Task: estimate the r²SCAN result for Ga<sub>2</sub>MoO<sub>4</sub>(SeO<sub>3</sub>)<sub>2</sub> (Pnma).
Answer: electron density-of-states effective mass 8.1 mₑ, effective density of states in the conduction band at 300 K 5.8e+20 per cm³, CB1–CB2 separation 0.00 eV, effective mass of holes 5.1 mₑ, hole DOS effective mass 4.6 mₑ and 300 K effective density of valence-band states N<sub>V</sub> 2.5e+20 per cm³

Q: What does r2SCAN+U give for ScCrNbO<sub>6</sub> (P-31c)?
A: The electron density-of-states effective mass is 0.79 mₑ, the effective density of states in the conduction band at 300 K is 1.8e+19 per cm³, the gap to the next-higher conduction band in the same spin channel is 0.11 eV, the absolute energy difference between the majority- and minority-spin conduction band edges is 1.84 eV, the effective mass of holes is 8.1 mₑ and the hole DOS effective mass is 10 mₑ.

Q: What does r2SCAN+U give for ZnCoGeO4 (Cmcm)?
A: The electron density-of-states effective mass is 0.31 mₑ, the effective density of states in the conduction band at 300 K is 4.3e+18 per cm³, the gap to the next-higher conduction band in the same spin channel is 1.40 eV, the effective mass of holes is 8.3 mₑ, the hole DOS effective mass is 7.5 mₑ and the 300 K effective density of valence-band states N<sub>V</sub> is 5.1e+20 per cm³.

Q: What does r²SCAN give for K3NaMo2O8 (P-3m1)?
A: The electron density-of-states effective mass is 16 mₑ, the effective density of states in the conduction band at 300 K is 1.6e+21 per cm³, the CB1–CB2 separation is 0.00 eV, the effective mass of holes is 5.7 mₑ, the hole DOS effective mass is 15 mₑ and the 300 K effective density of valence-band states N<sub>V</sub> is 1.4e+21 per cm³.

Q: What does r2SCAN+U give for RbPb2UBr8 (P2/m)?
A: The electron density-of-states effective mass is 1.1 mₑ, the effective density of states in the conduction band at 300 K is 3e+19 per cm³, the gap to the next-higher conduction band in the same spin channel is 0.25 eV, the absolute energy difference between the majority- and minority-spin conduction band edges is 0.03 eV, the effective mass of holes is 3.3 mₑ and the hole DOS effective mass is 5.2 mₑ.

Task: estimate the r²SCAN result for SrAl<sub>2</sub>O<sub>4</sub> (C2).
Answer: electron density-of-states effective mass 0.44 mₑ, effective density of states in the conduction band at 300 K 7.3e+18 per cm³, CB1–CB2 separation 2.05 eV, effective mass of holes 11 mₑ, hole DOS effective mass 17 mₑ and 300 K effective density of valence-band states N<sub>V</sub> 1.7e+21 per cm³

Q: What does r²SCAN give for monoclinic Na<sub>3</sub>ScF<sub>6</sub>?
A: The electron density-of-states effective mass is 32 mₑ, the effective density of states in the conduction band at 300 K is 4.6e+21 per cm³, the CB1–CB2 separation is 0.00 eV, the effective mass of holes is 49 mₑ, the hole DOS effective mass is 44 mₑ and the 300 K effective density of valence-band states N<sub>V</sub> is 7.3e+21 per cm³.

Q: What does r²SCAN give for CaTiGeO<sub>5</sub> (C2/c)?
A: The electron density-of-states effective mass is 1.3 mₑ, the effective density of states in the conduction band at 300 K is 3.7e+19 per cm³, the CB1–CB2 separation is 0.22 eV, the effective mass of holes is 3.0 mₑ, the hole DOS effective mass is 6.3 mₑ and the 300 K effective density of valence-band states N<sub>V</sub> is 3.9e+20 per cm³.